crystal & case & theory & remark & net spin on all the B atoms [electrons] & net spin on all the N atoms [electrons] & net spin on all the O atoms [electrons] & net spin on all the S atoms [electrons] \\
\hline
c-BN & S$_\text{N}$-O$_\text{N}$ associate, Q = +1, S = 1/2, point group ~Cs & PBEsol on HSE06 geometries & this charge is never the stable one & 0.71 & 0.16 & 0.07 & 0.06 \\